{"formula": "Hf4CO", "sg": "Pmm2", "xc": "PBEsol", "volume [A^3/atom]": 15}
{"formula": "La₃YAl₂O₉", "sg": "P3m1", "xc": "r2SCAN", "electron effective mass m* [mₑ]": 0.61}
{"formula": "PdAlF₆", "sg": "C2/m", "case": "lattice parameters set to PdInF₆ values", "xc": "rev-vdW-DF2", "remark": "doubtful: the average over energy may be far from the value at the Fermi level itself, and can even change the other way", "density of states within about 0.2 eV of the Fermi energy [states/eV per atom]": 0.677}
{"formula": "Mg₃PdAu₅Zn₃", "sg": "Imm2", "case": "[100] axis strained uniaxially by +0.5%", "xc": "HSE06", "volume [A^3/atom]": 16}
{"formula": "MnNb₂O₆", "sg": "P4₂/mnm", "experiment": "MnNb2O6 (columbite, Pbcn): density = 5.316 g/cm³ (X-ray density)", "xc": "HSE06", "theoretical density [g/cm^3]": 5.305, "mean distance to the closest neighbouring atom [Å]": 1.995, "unit-cell parameter a [Å]": 4.769, "c lattice constant [Å]": 9.270, "average distance from the Mn site to its 6 nearest neighbors [Å]": 2.170}
{"formula": "Sn₂Si₃", "sg": "Imma", "xc": "PBEsol", "volume [A^3/atom]": 25}
{"formula": "PtTi₂Se₂Te₄", "sg": "P6̄m2", "xc": "mBEEF", "calculated band-gap energy [eV]": 0.0}
{"formula": "Ga₅Al₂Sb₇", "sg": "I4̄m2", "case": "[001] axis strained uniaxially by -2.4%", "xc": "HSE06", "unit-cell parameter a [Å]": 4.383, "c lattice constant [Å]": 41.92, "theoretical density [g/cm^3]": 5.177, "mean distance to the closest neighbouring atom [Å]": 2.653, "distance from antimony to the closest atom in its first coordination shell [Å]": 2.651, "maximum first-shell Sb–neighbour separation r_max [Å]": 2.660}
{"formula": "MgIrRuCoC", "sg": "Pmmm", "xc": "HSE06", "incompressibility [GPa]": 251}
{"formula": "MgPbSe₂", "sg": "P4/mmm", "xc": "BEEF-vdW", "C44 [GPa]": 21.85, "isotropic Poisson ratio (VRH)": 0.245, "isotropic aggregate V_P [km s⁻¹]": 3.817, "polycrystalline transverse sound velocity [km s⁻¹]": 2.219, "θ_D from elastic constants [K]": 245.1}
{"formula": "Fe2Co4Pd", "sg": "R3m", "xc": "EAM (force field)", "C44 [GPa]": 46.09, "isotropic Poisson ratio (VRH)": 0.353, "isotropic aggregate V_P [km s⁻¹]": 4.953, "polycrystalline transverse sound velocity [km s⁻¹]": 2.359, "θ_D from elastic constants [K]": 345.4}
{"formula": "Cs₂VI₅Br", "sg": "I4mm", "xc": "r2SCAN", "remark": "doubtful: the smearing may have much effect on the result", "magnetic moment [μB per atom]": 0.1}